At the harmonic transition-state theory on r²SCAN+rVV10//rev-vdW-DF2 level, the reaction cyclo[C(C)CCHCHCHCH]* + O* → cyclo[C(C)CCCHCHCH]* + OH* on Ru(10-15) (remark: the same calculation in rev-vdW-DF2 missed its lab check on barriers) shows a log10 of the forward rate constant in s⁻¹ (200 °C, per site at unit coverages) of -5.0, a log10 of the forward rate constant in s⁻¹ (300 °C, per site at unit coverages) of -1.9, a log10 of the forward rate constant in s⁻¹ (400 °C, per site at unit coverages) of 0.4 and a log10 of the backward rate constant in s⁻¹ (300 °C, per site at unit coverages) of 4.4.

At the harmonic transition-state theory on optB88-vdW//rev-vdW-DF2 level, the reaction Mo(EtCp)* + O* → Mo(cyclo[C(CHCH3)CHCHCHCH])* + OH* on Mo(110) (remark: the same calculation in rev-vdW-DF2 missed its lab check on barriers; the barrier may be too low, as DFT didn't follow the whole path) shows a log10 of the forward rate constant in s⁻¹ (200 °C, per site at unit coverages) of -3.0, a log10 of the forward rate constant in s⁻¹ (300 °C, per site at unit coverages) of -0.3, a log10 of the forward rate constant in s⁻¹ (400 °C, per site at unit coverages) of 1.6 and a log10 of the backward rate constant in s⁻¹ (300 °C, per site at unit coverages) of 5.0.

At the harmonic transition-state theory on rev-vdW-DF2 level, the conversion of adsorbed RhCl(PF₃)₂ and adsorbed aluminum into adsorbed Rh(PF₃)₂ and adsorbed AlCl on Rh(211) (remark: this method missed its lab check on barriers; a bond is so stretched that an adsorbate may be little more than its pieces; the barrier may be far too high, as the path may not begin at the reactant's lowest pose; only an estimate, as no saddle converged) shows a log10 of the forward rate constant in s⁻¹ (200 °C, per site at unit coverages) of 8.5, a log10 of the forward rate constant in s⁻¹ (300 °C, per site at unit coverages) of 9.2 and a log10 of the forward rate constant in s⁻¹ (400 °C, per site at unit coverages) of 9.7.

At the harmonic transition-state theory on rev-vdW-DF2 level, the reaction acac* + H2O* → Hacac* + OH* on Co(0001) (Hacac: acetylacetone (enol), acac: acetylacetonate) (remark: this method missed its lab check on barriers) shows a log10 of the forward rate constant in s⁻¹ (200 °C, per site at unit coverages) of 9.6, a log10 of the forward rate constant in s⁻¹ (300 °C, per site at unit coverages) of 9.9, a log10 of the forward rate constant in s⁻¹ (400 °C, per site at unit coverages) of 10.2 and a log10 of the backward rate constant in s⁻¹ (300 °C, per site at unit coverages) of 11.2.

At the harmonic transition-state theory on RPBE//rev-vdW-DF2 level, CH$_{4}$(ads) → CH$_{3}$(ads) + H(ads) on TiSi(210) (Si termination, b < c < a setting) (remark: the reactant is unbound in this method, so this means little) shows a log10 of the forward rate constant in s⁻¹ (200 °C) of -0.2, a log10 of the forward rate constant in s⁻¹ (300 °C) of 1.9 and a log10 of the forward rate constant in s⁻¹ (400 °C) of 3.4.

According to harmonic transition-state theory on RPBE//rev-vdW-DF2, the reaction Ir(CH2CHCH2)3* + H* → Ir(CH2CHCH2)2* + CH3CHCH2* on Ir(211) (remark: a much lower path may exist; only an estimate, as no saddle converged) has a log10 of the forward rate constant in s⁻¹ (200 °C, per site at unit coverages) of -6.0, a log10 of the forward rate constant in s⁻¹ (300 °C, per site at unit coverages) of -2.5, a log10 of the forward rate constant in s⁻¹ (400 °C, per site at unit coverages) of -0.1 and a log10 of the backward rate constant in s⁻¹ (300 °C, per site at unit coverages) of -12.0.

According to harmonic transition-state theory on RPBE//rev-vdW-DF2, the Al(C$_{2}$H$_{5}$)$_{3}$Cl* fragmentation step giving Al(C$_{2}$H$_{5}$)$_{2}$Cl* + C$_{2}$H$_{5}$* on a RhAl(110) slab with an Al/Rh mixed termination has a log10 of the forward rate constant in s⁻¹ (200 °C) of 8.5, a log10 of the forward rate constant in s⁻¹ (300 °C) of 9.1, a log10 of the forward rate constant in s⁻¹ (400 °C) of 9.6 and a log10 of the backward rate constant in s⁻¹ (300 °C, per site at unit coverages) of 4.1.

According to harmonic transition-state theory on RPBE//rev-vdW-DF2, the reaction SiHCl* → SiCl* + H* on Mo/Si-terminated tetragonal MoSi2(110) (remark: the path may rise further; the barrier may be far too high, as the path may not begin at the reactant's lowest pose; only an estimate, as no saddle converged) has a log10 of the forward rate constant in s⁻¹ (200 °C) of 7.8, a log10 of the forward rate constant in s⁻¹ (300 °C) of 8.8, a log10 of the forward rate constant in s⁻¹ (400 °C) of 9.5 and a log10 of the backward rate constant in s⁻¹ (300 °C, per site at unit coverages) of 8.3.

According to harmonic transition-state theory on optB88-vdW//rev-vdW-DF2, the elementary step AlF$_{2}$I* → AlFI* + F* on the Al-terminated (110) surface of γ-TiAl (remark: the same calculation in rev-vdW-DF2 missed its lab check on barriers) has a log10 of the forward rate constant in s⁻¹ (200 °C) of 6.2, a log10 of the forward rate constant in s⁻¹ (300 °C) of 7.4, a log10 of the forward rate constant in s⁻¹ (400 °C) of 8.3, a log10 of the backward rate constant in s⁻¹ (300 °C, per site at unit coverages) of 10.8 and a log10 of the reaction probability per collision from the gas (300 °C) of 0.0.

According to harmonic transition-state theory on r²SCAN+rVV10//rev-vdW-DF2, SiBr$_{3}$I(ads) → SiBr$_{3}$(ads) + I(ads) on Si-terminated tetragonal WSi$_{2}$(112) (remark: the same calculation in rev-vdW-DF2 missed its lab check on barriers; an adsorbate has partly split) has a log10 of the forward rate constant in s⁻¹ (200 °C) of 9.1, a log10 of the forward rate constant in s⁻¹ (300 °C) of 9.6 and a log10 of the forward rate constant in s⁻¹ (400 °C) of 10.0.

At the harmonic transition-state theory on optB88-vdW//rev-vdW-DF2 level, the TiSi$_{2}$(131) surface step CH$_{4}$(ad) → CH$_{3}$(ad) + H(ad) (Strukturbericht C54, Si/Ti-terminated, cell edges a < b < c) (remark: the same calculation in rev-vdW-DF2 missed its lab check on barriers) shows a log10 of the forward rate constant in s⁻¹ (200 °C) of 3.5, a log10 of the forward rate constant in s⁻¹ (300 °C) of 5.0, a log10 of the forward rate constant in s⁻¹ (400 °C) of 6.1, a log10 of the backward rate constant in s⁻¹ (300 °C, per site at unit coverages) of 8.6 and a log10 of the reaction probability per collision from the gas (300 °C) of -5.4.